| crystal | symmetry | expt. | theory | remark | result |
|---|---|---|---|---|---|
| CsRhTeO$_6$ | #149 | - | hybrid DFT (HSE06) | - | theoretical band gap 1.78 eV |
| WSe$_2$ | #187 | - | r2SCAN+SOC | - | valence spin splitting 0.00 meV; conduction spin splitting 82 meV |
| CuMnIO$_6$ | #102 | - | DFT (r2SCAN) | - | nearest neighbours (I–O) 1.90 Å; nearest neighbours (Mn–O) 1.94 Å; nearest neighbours (Cu–O) 2.00 Å |
| Nb2RuSi2 | P4/mbm | - | DFT (r2SCAN) | - | mean Bader basin volume (Nb) 14.3 Å³; mean Bader basin volume (Ru) 19.3 Å³; mean Bader basin volume (Si) 13.8 Å³ |
| Hf$_2$Ti$_2$Al$_3$ | #191 | - | DFT (r2SCAN) | - | nearest neighbours (Ti–Ti) 2.41 Å; nearest neighbours (Al–Al) 2.62 Å; nearest neighbours (Hf–Al) 2.99 Å |
| In5Ge | Cmmm | - | DFT (r2SCAN) | - | resistivity times mean free path along worst axis 16.2 ×10⁻¹⁶ Ω m² |
| Nb2IrTe6 | C2/m | - | r2SCAN+rVV10 | - | mean Bader charge (Ir) -0.37 e; mean Bader charge (Nb) 1.09 e; mean Bader charge (Te) -0.30 e |
| Cu$_2$Au$_3$Zn$_4$ | #71 | - | DFT (r2SCAN) | - | unscreened plasma energy of free electrons 7.55 eV; least unscreened plasma energy over polarisations 7.25 eV; plasmonic quality −ε1/ε2 at 633 nm 2.3; sunlight absorbed by an opaque piece 20 %; daylight through a 10 nm film 39 %; width of hyperbolic range 0.00 eV |
| Al$_{10}$Ge$_2$O$_{19}$ | #36 | - | DFT (r2SCAN) | - | electron density of states mass 0.74 m_e; effective density of conduction states at 300 K 1.6e+19 per cm³; distance to the next conduction band 1.12 eV; hole mass 8.3 m_e; hole density of states mass 8.4 m_e; effective density of valence states at 300 K 6.1e+20 per cm³ |
| Cu$_2$VO$_3$(PO$_4$) | #8 | - | DFT (r2SCAN) | - | elastic constant (C11) 56.4 GPa; elastic constant (C12) 30.0 GPa; elastic constant (C13) 53.1 GPa; elastic constant (C22) 213 GPa; elastic constant (C23) 92.9 GPa; elastic constant (C33) 168 GPa |
| Ni2In-type CaF2 | P63/mmc | CaF2 (CaF2 type, Fm-3m): density = 3.18 g/cm³ | DFT (r2SCAN) | elastically unstable | density 3.60 g/cm³ |
| LaAl4 | I4/mmm | - | DFT (r2SCAN) | - | field gradient Vzz (La) 4.17 ×10²¹ V/m²; field gradient's asymmetry (La) 0.00; quadrupole coupling size (La) 20.8 MHz; highest NQR line (La) 4.45 MHz |
| BaCa2Ga2Al3 | P63/mmc | - | DFT (r2SCAN) | - | bulk modulus 49 GPa |
| YAmV2O8 | I-4m2 | - | DFT (r2SCAN) | - | nearest neighbours (V–O) 1.71 Å; nearest neighbours (Y–O) 2.33 Å; nearest neighbours (Am–O) 2.36 Å |
| TiWMoMn | #216 | - | DFT (r2SCAN) | - | volume 14.6 Å³/atom |
| CeCu3Mn4O12 | Im-3 | - | r2SCAN+U | - | mean Bader basin volume (Ce) 14.1 Å³; mean Bader basin volume (Cu) 9.7 Å³; mean Bader basin volume (Mn) 6.9 Å³; mean Bader basin volume (O) 10.5 Å³ |
| Sc$_2$Ni$_2$Ag | #127 | - | DFT (r2SCAN) | - | nearest neighbours (Ni–Ni) 2.48 Å; nearest neighbours (Sc–Ni) 2.62 Å; nearest neighbours (Ni–Ag) 2.78 Å |
| VRhPt | #63 | - | DFT (r2SCAN) | - | plasma frequency 4.74 eV; rms Fermi velocity 3.92 ×10⁵ m/s; resistivity times mean free path 8.99 ×10⁻¹⁶ Ω m²; lowest plasma frequency 2.90 eV; highest plasma frequency 6.36 eV; resistivity times mean free path along best axis 5.17 ×10⁻¹⁶ Ω m² |
| LaPt$_2$AuSi | #129 | - | hybrid DFT (HSE06) | - | theoretical band gap 0.00 eV |
| Co₂NaAs₃O₁₀ | P1̄ | - | r2SCAN+U | - | elastic constant (C11) 133 GPa; elastic constant (C12) 45.8 GPa; elastic constant (C13) 50.5 GPa; elastic constant (C22) 144 GPa; elastic constant (C23) 47.3 GPa; elastic constant (C33) 116 GPa |
| C$_{12}$H$_8$MnN$_8$ | #4 | - | r2SCAN+rVV10 | - | energy above hull 234 meV/atom; cohesive energy 5.24 eV/atom; density 1.75 g/cm³ |
| Ba$_3$RhIn$_3$ | #12 | - | DFT (r2SCAN) | - | volume 34.6 Å³/atom |
| CuTe$_2$Se$_2$ | #15 | - | hybrid DFT (HSE06) | - | theoretical band gap with spin-orbit coupling 0.00 eV |
| HgCd$_3$Te$_4$ | #215 | - | r2SCAN+rVV10 | - | mean Bader charge (Hg) 0.19 e; mean Bader charge (Cd) 0.60 e; mean Bader charge (Te) -0.50 e |